Computed values

calcite-type GaBO3 (R-3c), N substituting for O, 4.17% N by GGA-PBE -> net spin magnetization integrated over the cell 1 Bohr magnetons, largest local magnetic moment (spin contribution) 0.432 Bohr magnetons
Hf₃Ta₂C₅ (Immm, orthorhombic), boron at the carbon position (BC) (next to 2 Hf and 4 Ta), B doping level: 20% by GGA-PBEsol -> cell parameter a 3.229 Å, cell length b 4.566 Å, c lattice constant 16.17 Å, average of the 6 shortest interatomic distances from the doping site 2.297 Å, lattice volume change on a per-atom basis 1.763 %
PtCu, thin film exposing the (11-20) face, roughly 10 Å in thickness, a {110} face of the cubic parent, outermost copper substituted with cobalt by GGA-PBE -> avg. NN distance rNN 2.591 Å, separation of the outermost nuclei along the surface normal 8.059 Å, distance from a substituted site to the nearest host atom in the film 2.528 Å
ordered In₀.₂₅Al₀.₇₅ (110) (Pmmm, orthorhombic), 9.6 Å thick by GGA-PBE -> surface energy γ 0.5 J m⁻²
Al2Cu, (110) film, about 8 Å thick, with Sn for the outermost Al by GGA-PBEsol -> electron work function 4.3 eV
iron tetraboride (FeB₄) (Pnnm, orthorhombic), (010) slab, 7.9 Å thick by r²SCAN (remark: doubtful: it includes the strain energy of another functional's geometry) -> surface energy γ 3.7 J m⁻²
YLuAl₂O₆ (R3, rhombohedral) by GGA-PBEsol -> static dielectric constant 17
Ta4CN (P21/m) by GGA-PBEsol -> electronic density of states near the Fermi level (within about 0.4 eV) 0.357 states/eV per atom